Calculated properties

r²SCAN-D4/SMD//B3LYP-D4 run on aqueous-phase reaction in which H2O2 oxidizes the Si-H bond of a Si(GeH3)3-H cluster used to model SiGe, extra explicit H2O: 3, etchant: 1 mol/L, reaction type: multistep oxidation (remark: this method missed its lab check) finished: Gibbs energy barrier at 25 °C (largest rise from the reactants or any minimum reached first) = 102.2 kJ/mol, log10 of the Eyring rate per bond in s⁻¹ (25 °C, 1 mol/L of etchant) = -5.1
DFT (PBEsol) run on polar orthorhombic (Pca21) ZrO2 with La on 6.25% of the cation sites, Y on 6.25% of the cation sites and compensating vacancies on 3.12% of the O sites, stress-free, one quasi-random Zr28La2Y2O62 cell (remark: not checked against measurements; the polar phase is strongly distorted) finished: lattice constant a = 5.248 Å, lattice constant b = 5.117 Å, lattice constant c = 5.150 Å
HSE06-D3(BJ)//r²SCAN+rVV10 run on amorphous SiO2 with a surface concentration of 1.4 free –OH sites/nm², etch step (*O)3Si(OH) + HCl(g) → (*O)2SiCl(OH) + *OH (HCl breaking the Si-O back bond), scission of the 1.66 Å bond at the Si with starting Si-O bonds of 1.62, 1.64, 1.64 and 1.66 Å, in-plane cell area 1.45 nm² (remark: not checked against measurements; one patch of a glass that a learned potential made; one site of one small amorphous model; the surface is metastable, as it has a lower form) finished: adsorption energy before reaction (negative if bound) = -0.49 eV
DFT (r2SCAN) run on NiSi in Pnma, freestanding 0.83-nm-thick (010)-oriented thin film, number of atomic layers: 5, T: 300 K, transport axis: [100] (remark: not checked against measurements) finished: ballistic conductance per width (Fermi level shifted by -0.2 eV) = 5.39 G₀/nm, ballistic conductance per width (Fermi level shifted by -0.1 eV) = 5.34 G₀/nm, ballistic conductance per width (Fermi level shifted by +0.1 eV) = 6.09 G₀/nm, ballistic conductance per width (Fermi level shifted by +0.2 eV) = 6.78 G₀/nm
transition-state theory on HSE06-D3(BJ)//r²SCAN+rVV10 run on hydrogen-terminated germanium (110) with one Ge-H bond per top-layer atom, etch step (*Ge)(*GeH)2GeH + HBr(g) → (*Ge)(*GeH)GeHBr + *GeH2 (HBr breaking the Ge-Ge chain bond), periodic slab with a lateral area of 1.36 nm² (remark: r2SCAN+rVV10 missed its lab check on barriers) finished: log10 of the rate of crossing the barrier in s⁻¹ (from the gas at 1 Torr, per free site, 25 °C) = -23.3, log10 of the rate of crossing the barrier in s⁻¹ (from the gas at 1 Torr, per free site, 250 °C) = -11.9, log10 of the rate of crossing the barrier in s⁻¹ (from the gas at 1 Torr, per free site, 600 °C) = -5.7, log10 of the rate constant of crossing the barrier in s⁻¹ (from the adsorbed state, 25 °C) = -17.2, log10 of the rate constant of crossing the barrier in s⁻¹ (from the adsorbed state, 250 °C) = -4.5
DFT (r2SCAN) run on O-site F dopant in amorphous InGaZnO (In/Ga/Zn = 10/1/1), site-averaged, Fermi level at the conduction band minimum (n-type limit), ½F2 and ½O2 references (remark: a learned potential made the glass; not checked against measurements; some sites trap no further electrons) finished: formation energy (charge +1) = -1.54 eV
r²SCAN-D4//PBE0-D3(BJ) run on gas-phase reaction AlMe2(OiPr) + NH3 → AlMe2(NH2) + iPrOH (remark: not checked against measurements) finished: reaction enthalpy at 298 K = 44.7 kJ/mol
HSE06 on r²SCAN+rVV10 geometries run on Gd-doped wurtzite GaN with Gd on 16.7% of cation sites, uniform switching path through layered-hexagonal, (0001) film, ε_biax = +1%, one quasirandom Ga40Gd8N48 cell (remark: not checked against measurements) finished: switching barrier = 420.2 meV per formula unit
HSE06 on r²SCAN geometries run on amorphous InGaZnO4 generated with a cooling rate of 270 K/ps, O atom (bonded to 1 In and 2 Ga; 3.56 Å from the defect) at interstitial H (charge +1; as a hydroxyl; nearest metals Ga at 2.3 Å, Zn at 2.5 Å, Zn at 2.6 Å, Ga at 2.6 Å and Zn at 2.8 Å) (remark: such values missed their lab check; a learned potential made the glass; includes a lasting rearrangement of the glass) finished: quadrupole coupling C_Q of ¹⁷O = 5.98 MHz
r²SCAN+rVV10 run on yttrium-doped tetragonal Hf0.5Zr0.5O2 (space group P42/nmc) with Y on 6.25% of its cation sites and compensating vacancies on 1.56% of its O sites, 0% biaxial strain relative to the polar phase's (111) plane, lowest-energy orientation for this phase, one Hf15Zr15Y2O63 SQS cell (remark: not checked against measurements) finished: mean optical permittivity = 4.87
scalar-relativistic ωB97M-V run on single gas-phase pair of neutral Y and Rh atoms, lowest electronic state found, relative to the separated-atom limit (remark: not checked against measurements) finished: interaction energy (0.7 Å apart) = 861.4 eV, interaction energy (0.8 Å apart) = 518.7 eV, interaction energy (0.9 Å apart) = 307.9 eV, interaction energy (1 Å apart) = 183.2 eV, interaction energy (1.1 Å apart) = 109.7 eV, interaction energy (1.2 Å apart) = 65.49 eV
PBE0-D3(BJ)/SMD//B3LYP-D4 with 12 explicit outer waters run on acid dissociation CH6N⁺ ⇌ CH5N + H⁺ in water, ligand, in any protonation state: methylamine (remark: the method's mean absolute error on like measurements is 1.6 log units) finished: pKa at 25 °C = 8.9